Calculations on zinc-blende InP (space group F-43m) with DFT-PBEsol yield a lattice parameter a of 5.881 Å, a density ρ of 4.760 g/cm3, an avg. NN distance r_NN of 2.547 Å, a shortest In–neighbor distance in the first coordination shell of 2.547 Å and a distance from In to its farthest first-shell neighbor of 2.547 Å. When it is measured, a = 5.869 Å (cubic) and the density is 4.78 g/cm³ (zincblende).